Calculations on the reaction O-Sb(NMe2)2* + H → O-Sb(NMe2)(NMeCH2)* + H2 (hydrogen abstraction by a radical; following O-H* + Sb(NMe2)3 → O-Sb(NMe2)2* + HNMe2; the grafted Sb is bonded to one O of the surface) on α-cristobalite SiO$_2$(101) surface with a single-silanol density of 4.9 nm⁻² (1.63 nm² cell) with rev-vdW-DF2//r²SCAN+rVV10 (remark: not checked against measurements) yield a ΔE‡ (from the adsorbed state) of -0.04 eV, an energy of the transition state above the separated reactants of -0.17 eV, a reverse activation energy from an intermediate of 0.68 eV and an E$_a$,overall incl. desorption (largest energy increase from any state to a later one) of 0.05 eV.